Calculated properties

| crystal | space group | functional | result |
|---|---|---|---|
| Hg4Mg2Se5Te | P3m1 | PET-OMat-S (machine-learned potential) | Hill shear modulus 13.95 GPa; isotropic Young's modulus in the Voigt–Reuss–Hill (VRH) scheme 37.48 GPa; elastic modulus C11 60.18 GPa; elastic modulus C12 33.29 GPa; elastic modulus C13 26.92 GPa; elastic modulus C33 63.55 GPa |
| ordered Mg0.4Zn0.6S0.4Se0.6 | R3m | PET-OMAD-S (machine-learned potential) | Hill shear modulus 22.01 GPa; isotropic Young's modulus in the Voigt–Reuss–Hill (VRH) scheme 58.70 GPa; elastic modulus C11 95.31 GPa; elastic modulus C12 43.07 GPa; elastic modulus C13 37.02 GPa; elastic modulus C33 104.9 GPa |
| Ga2BNP2 | Cm | PET-MAD-S 1.6 (machine-learned potential) | Hill shear modulus 88.37 GPa; isotropic Young's modulus in the Voigt–Reuss–Hill (VRH) scheme 215.9 GPa; νH 0.222; Vickers hardness (empirical model) 13.34 GPa; isotropic aggregate VP 7.445 km s⁻¹; polycrystalline transverse sound velocity 4.453 km s⁻¹ |
| magnesium bismuth oxide (Mg4Bi2O) | I4/mmm | PBEsol | Hill shear modulus 25.71 GPa; isotropic Young's modulus in the Voigt–Reuss–Hill (VRH) scheme 67.10 GPa; elastic modulus C11 95.33 GPa; elastic modulus C12 27.56 GPa; elastic modulus C13 42.99 GPa; elastic modulus C33 102.3 GPa |
| Ti4GaSi | I422 | MACE-MPA-0 (machine-learned potential) | Hill shear modulus 55.67 GPa; isotropic Young's modulus in the Voigt–Reuss–Hill (VRH) scheme 147.8 GPa; elastic modulus C11 213.3 GPa; elastic modulus C12 133.5 GPa; elastic modulus C13 99.70 GPa; elastic modulus C33 202.2 GPa |
| Cu2HgSiSe2S2 | Fmm2 | PBEsol | Hill shear modulus 26.95 GPa; isotropic Young's modulus in the Voigt–Reuss–Hill (VRH) scheme 72.26 GPa; largest normal-mode wavenumber at the simulation cell's Brillouin-zone center 456.6 cm^-1; excess enthalpy over a mechanical mixture of I-42m Cu2HgSiS4 and I-42m Cu2HgSiSe4 6.629 meV/atom; νH 0.341; isotropic aggregate VP 4.350 km s⁻¹ |
| intermetallic HfRuIrAl | F-43m | PET-OMAD-S (machine-learned potential) | Hill shear modulus 114.2 GPa; isotropic Young's modulus in the Voigt–Reuss–Hill (VRH) scheme 291.5 GPa; elastic modulus C11 372.7 GPa; elastic modulus C12 140.1 GPa; elastic modulus C44 112.8 GPa; νH 0.277 |
| tantalum molybdenum antimonide (Ta3Mo3Sb2) | R32 | PET-OMat-S (machine-learned potential) | Hill shear modulus 95.11 GPa; isotropic Young's modulus in the Voigt–Reuss–Hill (VRH) scheme 244.9 GPa; elastic modulus C11 319.4 GPa; elastic modulus C12 124.9 GPa; elastic modulus C13 133.6 GPa; elastic modulus C33 306.9 GPa |
| intermetallic Ba4Au | Pm-3m | SevenNet-0 (machine-learned potential) | Hill shear modulus 6.53 GPa; isotropic Young's modulus in the Voigt–Reuss–Hill (VRH) scheme 17.74 GPa; elastic modulus C11 31.46 GPa; elastic modulus C12 15.78 GPa; elastic modulus C44 5.77 GPa; νH 0.359 |
| Ag2BaHfS2Se2 | C2 | PET-OMat-S+D3(BJ) (machine-learned potential) | Hill shear modulus 8.66 GPa; isotropic Young's modulus in the Voigt–Reuss–Hill (VRH) scheme 24.02 GPa; largest normal-mode wavenumber at the simulation cell's Brillouin-zone center 356.1 cm^-1; excess enthalpy over a mechanical mixture of I222 BaAg2HfSe4 and I222 BaAg2HfS4 3.645 meV/atom; νH 0.387; isotropic aggregate VP 2.783 km s⁻¹ |
| ordered CdBe2S2.5Se0.5 | R3m | PET-OMAD-S (machine-learned potential) | Hill shear modulus 35.88 GPa; isotropic Young's modulus in the Voigt–Reuss–Hill (VRH) scheme 92.66 GPa; elastic modulus C11 114.3 GPa; elastic modulus C12 45.78 GPa; elastic modulus C13 45.14 GPa; elastic modulus C33 177.6 GPa |
| AsBi2InO16Ta4 | P1 | MACE-MPA-0 (machine-learned potential) | Hill shear modulus 54.00 GPa; isotropic Young's modulus in the Voigt–Reuss–Hill (VRH) scheme 135.6 GPa; largest normal-mode wavenumber at the simulation cell's Brillouin-zone center 869.3 cm^-1; νH 0.256; isotropic aggregate VP 4.487 km s⁻¹; polycrystalline transverse sound velocity 2.571 km s⁻¹ |